DFT results

HSEsol predicts that the (110) facet of dysprosium vanadate (I41/amd) (5.0 Å slab) has an IP of 8.58 eV.
DFT (PBEsol) gives the (010) facet of ordered Hg0.25Zn0.75Te (Cm) (6.5 Å slab) an IP of 5.14 eV.
DFT (r2SCAN) gives the (010) surface of Cd2P3I (C2/c) (4.6 Å film) an IP of 4.44 eV.
HISS gives the (100) facet of BaCrS2 (P4/nmm) (4.5 Å slab) an IP of 4.22 eV.
PBEsol+D3 predicts that the (100) facet of ordered HgSe0.5Te0.5 (Pmn21) (13.4 Å slab) has an IP of 5.01 eV.
DFT (PBEsol) predicts that the (100) facet of CsNa2TaS4 (I-42m) (7.2 Å slab) has an IP of 5.90 eV.
hybrid DFT (HSE06) gives V_Se^0 in a sheet of ordered W0.5Mo0.5S1.5Se0.5 (supercell of 36 atoms) (remark: doubtful) an IP of 6.26 eV.
HSE06+D3(BJ) gives a sheet of W2Mo3S9Se (Cm) (2 layers) (remark: doubtful) an IP of 5.62 eV.
HSE06+D3 predicts that a sheet of Zr2Sn3S7Se3 (Cm) (2 layers) has an IP of 6.79 eV.
DFT-LDA predicts that the (100) facet of CsCuSe (Cmcm) (10.9 Å slab) has an IP of 2.49 eV.
hybrid DFT (HSE06) gives the (11-20) facet of Sc2CS (P63/mmc) (5.1 Å slab) an IP of 4.29 eV.
HSEsol predicts that a sheet of SnP2O6F2 (P-3) (2 layers) has an IP of 9.95 eV.
r2SCAN+SOC predicts that a 2D sheet of ordered Hf0.75Ti0.25S2 (R-3m) (1-layer) has an IP of 6.46 eV.
rMS-RPBEl gives the (001) facet of LuVO3 (Pnma) (5.1 Å slab) an IP of 3.51 eV.
rev-vdW-DF2 predicts that a sheet of MoReS4 (Pm) (2 layers) has an IP of 4.61 eV.
vdW-DF2 predicts that a 2D sheet of MgSnGe2O6 (R3) (1-layer) (remark: doubtful) has an IP of 6.09 eV.
DFT (PBEsol) predicts that the (100) facet of Mg3SSe2 (Immm) (9.5 Å slab) has an IP of 4.86 eV.
optPBE-vdW gives the (010) facet of MgCd2S3 (Cmc21) (3.5 Å slab) an IP of 6.13 eV.
DFT (r2SCAN) gives the (001) facet of LaAuS2 (Pmma) (5.8 Å slab) an IP of 4.43 eV.
OFR2 predicts that the (001) facet of RhAsTe (P213) (12.3 Å slab) has an IP of 4.78 eV.
DFT (PBEsol) predicts that the (11-20) facet of MgPbS2 (R-3m) (3.9 Å slab) has an IP of 5.39 eV.
DFT (r2SCAN) predicts that the (100) surface of In2TeS4 (I4/m) (7.3 Å film) has an IP of 6.17 eV.
DFT (PBEsol) gives the (11-20) facet of B2PSb (R3m) (8.6 Å slab) an IP of 5.00 eV.
optPBE-vdW gives the (010) facet of ferrous pyrophosphate (C2/m) (11.9 Å slab) (remark: doubtful: the cells may differ in a second way, such as a distortion that only some of them made, so their differences needn't come from the stated change) an IP of 4.60 eV.
HISS gives the (11-20) surface of BaCdOPo (P63mc) (11.1 Å film) an IP of 5.08 eV.
HSE06+D3 predicts that a 2D sheet of vanadium diselenide (P-6m2) (1-layer) has an IP of 6.05 eV.
SCAN+rVV10 predicts that the (010) facet of Mg6S5Se (C2/m) (5.5 Å slab) has an IP of 4.82 eV.
sX-LDA predicts that the (11-20) surface of MgPbSe2 (R3m) (12.0 Å film) has an IP of 5.20 eV.
DFT (PBEsol) gives the (001) facet of ordered Mg0.5Zn0.5SiO3 (C2/c) (9.9 Å slab) an IP of 6.52 eV.
optPBE-vdW gives the (110) facet of gallium arsenate (C2221) (10.0 Å slab) an IP of 8.24 eV.
MS2 predicts that the (100) facet of Ba2CaB2S6 (C2/m) (5.0 Å slab) has an IP of 4.37 eV.
hybrid DFT (HSE06) gives a 2D sheet of Ca2PbBr6 an IP of 7.71 eV.